Simulation summary

When one impact of a neutral 25 eV Br atom on fluorinated (-111) facet of m-HfO2 carrying 18.3 F per nm² (incident along the normal, on a line that passes 1.14 Å from F 1.0 Å above the top and 1.30 Å from Hf 0.5 Å below the top, slab at 0 K, depths below the host's highest atom, negative above it) is calculated with r²SCAN molecular dynamics (remark: one trajectory, not a mean), the projectile KE after 1.2 fs is 25.05 eV, the projectile KE after 9.3 fs is 25.06 eV, the projectile KE after 17.4 fs is 24.73 eV, the projectile KE after 25.6 fs is 22.22 eV, the projectile KE after 34.7 fs is 17.43 eV and the projectile KE after 45.1 fs is 11.82 eV.

When one impact of a neutral 25 eV F atom on clean Ru(0001) surface (incident along the normal, on a line that passes 0.77 Å from Ru at the top and 1.30 Å from Ru 2.0 Å below the top, slab at 0 K, depths below the host's highest atom, negative above it) is calculated with r²SCAN molecular dynamics (remark: one trajectory, not a mean), the projectile KE after 28.3 fs is 17.46 eV, the projectile KE after 33 fs is 18.58 eV, the projectile KE after 37.6 fs is 18.54 eV, the projectile KE after 46.8 fs is 17.64 eV and the projectile KE after 51.6 fs is 16.94 eV.

We ran r²SCAN molecular dynamics on one impact of a neutral 50 eV Ar atom on clean Cu(111) surface (incident at 30° from the normal, on a line that passes 0.44 Å from Cu at the top and 1.77 Å from Cu at the top, slab at 0 K, depths below the host's highest atom, negative above it) (remark: one trajectory, not a mean) and found that its projectile KE after 0.8 fs is 50.02 eV, its projectile KE after 5 fs is 49.96 eV, its projectile KE after 9.2 fs is 49.81 eV, its projectile KE after 13.4 fs is 49.20 eV, its projectile KE after 17.7 fs is 45.61 eV and its projectile KE after 22.5 fs is 15.40 eV.

We ran r²SCAN molecular dynamics on one impact of a neutral 25 eV H atom on bare (100)-oriented MgO surface (incident along the normal, on a line that passes 1.09 Å from O at the top and 1.11 Å from Mg at the top, slab at 0 K, depths below the host's highest atom, negative above it) (remark: one trajectory, not a mean) and found that its projectile KE after 5.8 fs is 22.39 eV, its projectile KE after 6.7 fs is 19.20 eV, its projectile KE after 13.2 fs is 20.78 eV, its projectile KE after 18.4 fs is 6.27 eV, its projectile KE after 20.2 fs is 17.93 eV and its projectile KE after 27.8 fs is 17.83 eV.

When one impact of a neutral 15 eV Ar atom on H-passivated 2×1 Si(100) surface with each dimer atom capped by a single H (incident along the normal, aimed at a point 0.1 Å from the middle of the widest gap between the top atoms, on a line that passes 1.91 Å from Si 1.2 Å below the top and 0.15 Å from Si 2.5 Å below the top, slab at 0 K, depths below the host's highest atom, negative above it) is calculated with r²SCAN molecular dynamics (remark: one trajectory, not a mean), the projectile KE after 1.3 fs is 15.02 eV, the projectile KE after 8.9 fs is 14.98 eV, the projectile KE after 16.6 fs is 14.83 eV, the projectile KE after 24.3 fs is 14.26 eV, the projectile KE after 32.3 fs is 12.27 eV and the projectile KE after 41.5 fs is 7.30 eV.

When one impact of a neutral 25 eV O atom on reconstructed, unterminated β-Si3N4(0001) slab (incident along the normal, aimed at a point 0.1 Å from the highest Si atom, on a line that passes 0.10 Å from Si 0.6 Å below the top and 1.66 Å from N at the top, slab at 0 K, depths below the host's highest atom, negative above it) is calculated with r²SCAN molecular dynamics (remark: one trajectory, not a mean), the projectile KE after 0.5 fs is 25.11 eV, the projectile KE after 4.1 fs is 25.26 eV, the projectile KE after 7.7 fs is 25.68 eV, the projectile KE after 11.3 fs is 24.93 eV, the projectile KE after 14.9 fs is 3.41 eV and the projectile KE after 18.8 fs is 3.49 eV.

We ran r²SCAN molecular dynamics on one impact of a neutral 50 eV Ar atom on ML MoS2 (incident at 75° from the normal, on a line that passes 1.18 Å from S at the top and 0.63 Å from S at the top, slab at 0 K, depths below the host's highest atom, negative above it) (remark: one trajectory, not a mean) and found that its projectile KE after 25.9 fs is 49.63 eV, its projectile KE after 30.1 fs is 49.43 eV, its projectile KE after 55.6 fs is 46.54 eV, its projectile KE after 61.7 fs is 42.85 eV, its projectile KE after 73.4 fs is 44.66 eV and its projectile KE after 95.6 fs is 45.03 eV.

We ran r²SCAN molecular dynamics on one impact of a neutral 25 eV F atom on unsupported ML h-BN (incident along the normal, on a line that passes 0.71 Å from B at the top and 0.73 Å from N at the top, slab at 0 K, depths below the host's highest atom, negative above it) (remark: one trajectory, not a mean) and found that its projectile KE after 49.5 fs is 0.90 eV, its projectile KE after 76.5 fs is 0.19 eV, its projectile KE after 134.2 fs is 0.55 eV, its projectile KE after 226.3 fs is 0.59 eV, its projectile KE after 303.9 fs is 0.74 eV and its projectile KE after 416.8 fs is 0.23 eV.

When one impact of a neutral 50 eV Ar atom on clean Mo(110) surface (incident at 75° from the normal, on a line that passes 1.83 Å from Mo at the top and 1.43 Å from Mo at the top, slab at 0 K, depths below the host's highest atom, negative above it) is calculated with r²SCAN molecular dynamics (remark: one trajectory, not a mean), the projectile KE after 26 fs is 49.79 eV, the projectile KE after 30.2 fs is 49.69 eV, the projectile KE after 63.9 fs is 47.41 eV, the projectile KE after 76.9 fs is 45.68 eV, the projectile KE after 89.9 fs is 47.08 eV and the projectile KE after 119.9 fs is 48.49 eV.

We ran r²SCAN molecular dynamics on one impact of a neutral 25 eV He atom on bare W(100) (incident along the normal, on a line that passes 1.21 Å from W at the top and 1.58 Å from W at the top, slab at 0 K, depths below the host's highest atom, negative above it) (remark: one trajectory, not a mean) and found that its projectile KE after 12.8 fs is 14.96 eV, its projectile KE after 15.2 fs is 15.07 eV, its projectile KE after 54.7 fs is 12.43 eV, its projectile KE after 69.3 fs is 1.15 eV, its projectile KE after 106.1 fs is 5.76 eV and its projectile KE after 210.7 fs is 2.49 eV.

When one impact of a neutral 25 eV Ar atom on reconstructed amorphous Al2O3 with F (incident along the normal, aimed at a point 0.1 Å from the highest Al atom, on a line that passes 0.84 Å from F 1.3 Å above the top and 0.10 Å from Al at the top, slab at 0 K, depths below the host's highest atom, negative above it) is calculated with r²SCAN molecular dynamics (remark: one trajectory, not a mean; a learned potential made the glass), the projectile KE after 63.4 fs is 1.36 eV, the projectile KE after 91.9 fs is 0.93 eV, the projectile KE after 120.9 fs is 1.17 eV, the projectile KE after 146 fs is 1.20 eV and the projectile KE after 173.7 fs is 1.17 eV.

When one impact of a neutral 25 eV Ar atom on bare (100)-oriented TiN surface (incident along the normal, aimed at a point 0.1 Å from the highest atom, which is N, on a line that passes 0.10 Å from N at the top and 0.10 Å from Ti 2.2 Å below the top, slab at 0 K, depths below the host's highest atom, negative above it) is calculated with r²SCAN molecular dynamics (remark: one trajectory, not a mean), the projectile KE after 1.2 fs is 25.03 eV, the projectile KE after 7.1 fs is 24.89 eV, the projectile KE after 13.1 fs is 23.72 eV, the projectile KE after 19.4 fs is 17.64 eV, the projectile KE after 23.9 fs is 10.52 eV and the projectile KE after 28.5 fs is 5.20 eV.